First-principles data

As measured, MnScO3 (hexagonal, P63cm) has an ordered moment of 4 μB (for Mn, 4.2 K, approximate).
Q: What does r2SCAN+U give for rhombohedral MnScO3 in #148 (remark: the magnetic order is undecided)?
A: The largest site-resolved magnetic moment is 4.06 Bohr magnetons, the saturation magnetization is 0.84 T and the min(E_non-FM) − EFM is 0.0 meV per magnetic atom.